First-principles data

Calculations on interstitial C at the interfaces of SiO2 with both polar surfaces of 4H-SiC (2.1 Å into the amorphous SiO2 from interface 1, the Si face, (0001), of 4H-SiC against SiO2, bonded to 1 O at charge +2, bonded to 1 H + 1 O + 1 Si at charge -1) with DFT-HSE06 (remark: one site in one model; one charge is only metastable; the defect moves or rebonds away from this site; this method missed its lab check; includes rebonding) yield a vertical charge transition level (charge -1 to 0) above the valence-band maximum of 4H-SiC of 1.56 eV, a Franck-Condon shift in the final state of the -1 → 0 charge transition of 2.16 eV and a configuration coordinate displacement ΔQ for the 0/-1 transition of 9.1 amu^½ Å.